Calculated properties

Calculations on a Ga atom (bonded to 4 O; 2.66 Å from the defect) at an O vacancy holding two H (charge 0; as two H on metals; the missing O was bonded to 1 In, 1 Ga and 1 Zn; nearest metals Zn at 2.1 Å, In at 2.1 Å, Zn at 2.7 Å, Ga at 3.0 Å and Ga at 3.1 Å) in InGaZnO4 quenched into the amorphous state at 3 K ps⁻¹ with DFT (r2SCAN) (remark: not checked against measurements; a learned potential made the glass; with the core hole its sign may differ) yield an initial-state Ga 1s binding-energy shift (relative to its element's mean in the defect-free film) of -0.16 eV and an initial-state Ga 1s binding-energy shift (relative to the same atom without the defect) of -0.13 eV.